Computed values

At the r2SCAN-D4/SMD//B3LYP-D4 with no outer waters level, the aqueous conversion of [Sc(C2H7O7P2)(H2O)6]²⁺ (square antiprismatic, singlet, ligand bound by 2 phosphoryl O, protonated at alcohol O and phosphoryl O ×3) to [Sc(C2H7O7P2)(H2O)7]²⁺ (square antiprismatic, singlet, ligand bound by 1 phosphoryl O, protonated at alcohol O and phosphoryl O ×3) (balanced by liquid water; ligand, in any protonation state: 1-hydroxyethane-1,1-diphosphonate) (remark: not checked against measurements) shows a standard Gibbs energy change at 25 °C of 15.6 kJ/mol.
At the r2SCAN meta-GGA level, an O atom (bonded to 1 In and 2 Ga; 2.50 Å from the defect) at an O vacancy holding one H (charge -1; as H on metal; the missing O was bonded to 2 In and 1 Ga; nearest metals Ga at 1.5 Å, In at 1.8 Å, In at 2.3 Å, Ga at 3.0 Å and Ga at 3.3 Å) in non-crystalline In-Ga oxide of metal composition In:Ga = 1:1 (remark: such values missed their lab check; a learned potential made the glass; it may ionize in a larger cell; metals trap two of the electrons, and in HSE06 such forms are almost never as stable as charge +1) shows a quadrupole coupling C_Q of ¹⁷O of 5.29 MHz and a field-gradient asymmetry η of 0.12.
At the HSE06 on r2SCAN+rVV10 geometries level, rock salt AlN with Ti on 2.08% of the cation sites and C on 2.08% of the anion sites (stress-free, one quasi-random Al47TiCN47 cell) (remark: not checked against measurements) shows a highest filled level relative to the wurtzite phase's (aligned at the anions) of 0.73 eV and a lowest empty level relative to the wurtzite phase's (aligned at the anions) of -0.69 eV.
According to BEEF-vdW on rev-vdW-DF2 geometries, an ordered monolayer of the carboxylic acid C7HF5O2 (R-COOH → RCOO* + H*, R = pentafluorophenyl, H* on a surface anion) on bare GaN(10-10) (remark: not checked against measurements; a small difference, which magnifies errors) has a reaction energy per added molecule (on going from 2.43 to 3.04 per nm², negative if favourable) of -4.0 eV and a reaction energy per added molecule (on going from 3.04 to 4.06 per nm², negative if favourable) of -2.8 eV.
According to DD-PBE0 on HSE06 geometries, N on P's site next to interstitial H in zinc-blende InP in F-43m (charge 0, spin 1/2, about C3v symmetry, nucleus: In with 1 H at 2.32 Å and 3 P at 2.55 Å, with the most spin) (remark: the isotropic part lacks core polarization) has an isotropic ¹¹⁵In hyperfine coupling a of 1908 MHz and an axial ¹¹⁵In hyperfine coupling b (A∥ = a + 2b) of 124 MHz.
According to LAK on r2SCAN geometries, an O atom (bonded to 2 Ga and 1 Zn at 1.82 to 2.02 Å) in amorphous In-Ga-Zn oxide (In:Ga:Zn = 1:4:1) (defect-free, quenched sample 7) (remark: such values missed their lab check; a learned potential made the glass) has a quadrupole coupling C_Q of ¹⁷O of 5.85 MHz.
According to LC-ωPBE-D3(BJ)/SMD//B3LYP-D4 with no outer waters, the aqueous conversion of [VO(C3H2O4)(H2O)3] (distorted octahedral, doublet, ligand bound by 2 carboxyl O) to [VO(C3H2O4)(H2O)2] (square pyramidal, doublet, ligand bound by 2 carboxyl O) (balanced by liquid water; ligand, in any protonation state: malonate) (remark: not checked against measurements) has a standard Gibbs energy change at 25 °C of -1.5 kJ/mol.
According to LAK on r2SCAN geometries, the F-43m CdTe host with lithium incorporated at 1.56% of the cadmium lattice positions (2.3×10²⁰ cm⁻³) (neutral dopants in a periodic supercell, lattice constants fixed at the undoped r2SCAN+rVV10 values, without SOC) (remark: not checked against measurements) has a dopant scattering potential for holes (rms matrix element times cell volume, between states 0.42 Å⁻¹ apart and 0.12 eV from the band edge) of 26 eV Å³.
At the r2SCAN meta-GGA level, a regular O atom near the interface of amorphous HfO2 on amorphous In2O3 (0.0 Å into the amorphous HfO2 from interface 1, total charge +1, reaction: O-H → H on another O, sought towards the channel's middle) (remark: one path at one site in one model; the top is that of the reactants' approach, before the bond breaks; may include a change elsewhere in the stack; not checked against measurements) shows a forward barrier of 0.20 eV and a reverse barrier of 0.76 eV.
At the rev-vdW-DF2 level, a single Ge adatom on monolayer 1T-ZrS2 (remark: not checked against measurements) shows an adsorption energy from the free atom (negative if bound) of -2.860 eV.
At the r2SCAN+rVV10 level, polar o-Hf<sub>0.5</sub>Zr<sub>0.5</sub>O<sub>2</sub> with 3.12% of the cations replaced by Be and 1.56% of the O sites left vacant as compensation ((111) layer, 0% biaxial strain, one quasi-random Zr<sub>16</sub>Hf<sub>15</sub>BeO<sub>63</sub> structure, lowest polarization-inversion path found with no constraint on the path, 32 formula units) shows a volume per cation site (at the transition state) of 33.54 Å³ and a calculated band gap (at the transition state) of 4.38 eV.
At the HSE06 hybrid DFT level, a Hg dopant on a Si site (Hg<sub>Si</sub>) in zinc-blende Si<sub>0.5</sub>Ge<sub>0.5</sub> (an ordered alloy, charge +1, spin 3/2, about Td symmetry, nucleus: Si with 4 Ge at 2.40 Å, 7.87 Å from the atom with the most spin, mean of 12 alike) (remark: the ground state is unsure; probably depends on the cell's size; sensitive to the k-mesh; the isotropic part lacks core polarization) shows an isotropic ²⁹Si hyperfine coupling a of -1.41 MHz and an axial ²⁹Si hyperfine coupling b (A∥ = a + 2b) of -0.84 MHz.